Calculated properties

When stannite CuZn2InSe4 is calculated with r²SCAN, the hole polaron mass is 0.80 m_e.
We ran r²SCAN on tetragonal Ba2Pd3PtSn4 in P-4m2, No. 115 and found that its field gradient Vzz (Pt) is 10.1 ×10²¹ V/m² and its field gradient's asymmetry (Pt) is 0.00.
When tetragonal Pu2TcPt3Si4 in P-4m2, No. 115 is calculated with r²SCAN, the field gradient Vzz (Tc) is 2.52 ×10²¹ V/m², the quadrupole coupling size (Tc) is 7.85 MHz and the highest NQR line (Tc) is 1.31 MHz.
We ran r²SCAN on the 193Ir Mössbauer spectrum of rhombohedral Sc4MgIr2Zn in R-3m, No. 166 and found that its quadrupole splitting (Ir) is -0.27 mm/s, its field gradient Vzz (Ir) is -1.78 ×10²¹ V/m² and its field gradient's asymmetry (Ir) is 0.00.
When orthorhombic Sb3Te in Cmcm, No. 63 is calculated with r2SCAN+rVV10, the lowest plasmon is 15.96 eV.
When orthorhombic MgW2O6 in Pmn2_1, No. 31 is calculated with r2SCAN+U, the rms displacement along one axis at 0 K (Mg) is 0.053 Å, the rms displacement along one axis at 0 K (W) is 0.026 Å and the rms displacement along one axis at 0 K (O) is 0.055 Å.
When orthorhombic TaNbCu2Al2 in Amm2, No. 38 is calculated with r²SCAN, the electrons outside the atoms per formula unit is 0.19.
We ran r2SCAN with HSE06 band edges on the point defect Ta_W in cubic tungsten dinitride in Fd-3m, No. 227 (equilibrated with the crystal's decomposition phases) and found that its formation energy with Fermi level at valence band top (charge 0) is 1.95 eV and its formation energy with Fermi level at valence band top (charge -1) is 2.35 eV.
We ran r²SCAN on tetragonal SrAu4Ga4 in P4_2/nmc, No. 137 and found that its field gradient Vzz (Au) is -11.7 ×10²¹ V/m² and its field gradient's asymmetry (Au) is 0.28.
We ran r2SCAN with spin–orbit coupling on tetragonal Fe2RuSi in P4mm, No. 99 and found that its magnetic anisotropy constant is 1.36 MJ/m³ and its magnetic anisotropy energy is 0.20 meV per magnetic atom.
When trigonal CaTiIrO6 in P-31c, No. 163 is calculated with r²SCAN, the field gradient's asymmetry (O) is 0.17.
We ran r2SCAN with HSE06 band edges on the point defect W_Ta in wolframite-type scandium tantalate in P2/c, No. 13 (at the defect's most favorable μ limit) and found that its formation energy with Fermi level in mid gap is -0.75 eV.